DFT results

1. Si on Hf's site in a stack of amorphous HfO$_{2}$ between Ru(0001) electrodes, 3.0 angstrom from the electrode's outer atomic plane at interface no. 1, bonding partners 5 O and 3 Ru, 10.5×10¹³ per square centimetre: DFT (PBEsol) (remark: one site in one model; includes another atom's leaving its site) number of Bader electrons that the electrode gains from the defect -0.17, Bader charge of the Si atom 3.21 e
2. amorphous Si3N4, reaction Si-N + H2 → Si-H + H-N of one molecule with one Si-N bond, at one 1.75 Å bond picked as typical, with the attacked Si bonded to 4 N, and the leaving N to 3 Si at angles of 113° and 123° to the bond: r2SCAN+rVV10 (remark: a learned potential made the glass; the attacked bond doesn't fully break) zero-point correction to the transition-state energy (relative to the free gas and the empty glass) 0.15 eV, zero-point correction to the reaction energy (from the free gas and the empty glass) 0.29 eV
3. hydroxylated (111)-oriented slab of bixbyite In$_{2}$O$_{3}$ with 3.4 bridged OH groups per nm², C atom (in C9H24HfN3; bonded to 3 H and C; one of 3 alike) of the adsorbed product of the step O-H* + Hf(NEtMe)4 → O-Hf(NEtMe)3* + HNEtMe, coverage = 0.56/nm2: r2SCAN on r2SCAN+rVV10 geometries (remark: the product may have lower forms) Bader charge of C (ground state) 0.02 e, Bader charge of C (with the core hole, counting its charge) -1.11 e, adsorbate's gain of Bader electrons with the core hole (which overstates the charge transfer) 0.12, range of the initial-state C 1s shifts over the like atoms (highest less lowest) 0.50 eV
4. gas-phase dissociation ZrCp2Me → ZrCpMe + Cp: r2SCAN-D4//ωB97X-D3(BJ) (remark: not checked against measurements) bond dissociation energy at 0 K 4.46 eV
5. indium zinc oxide (amorphous, 1 In per 3 Zn), Zn atom (bonded to 4 O; 3.10 Å from the defect) at an O vacancy holding two H (charge +2; as one H on metal and a hydroxyl; the missing O was bonded to 2 In and 2 Zn; nearest metals Zn at 1.8 Å, Zn at 2.3 Å, In at 2.5 Å, In at 2.6 Å and Zn at 2.8 Å): r2SCAN meta-GGA (remark: such values missed their lab check; a learned potential made the glass) quadrupole coupling C_Q of ⁶⁷Zn 16.9 MHz, field-gradient asymmetry η 0.68
6. Cl$_{2}$ adsorption on Ge(100)-2×1 with a single Cl on each atom of every dimer, coverage 0.78 per nm², reacted: split into 2 × Cl (on Ge), 1 Cl-Cl bond opened: ωB97M-V//r2SCAN+rVV10 (remark: not checked against measurements; other products may be lower) reactive adsorption energy from the gas (negative if exothermic) -1.79 eV
7. gas-phase reaction CH2CHCHCCCH2 → CH2CHCCCCH + H2: CCSD(T)//PBE0-D3(BJ) (remark: the same calculation in ωB97M-V missed its lab check on main-group barriers) activation enthalpy at 298 K (one step) 336.6 kJ/mol
8. non-crystalline La$_{2}$Si$_{2}$O$_{7}$, reaction La-O + H2O → La-OH + H-O of one molecule with one La-O bond, one typical site with d(La–O) = 2.43 Å, CN(attacked La) = 8 O, CN(leaving O) = 1 Si + 2 La, angles at O = 108° and 157° to this bond: r2SCAN+rVV10 (remark: barely checked against measurements; a learned potential made the glass; other bonds change too; probably about 0.2 eV too low, to judge by coupled cluster on molecules; the search is unsure in glasses with a metal) transition-state energy (relative to the free gas and the empty glass) 0.13 eV, activation barrier (from the molecule's lowest state beside the bond) 0.17 eV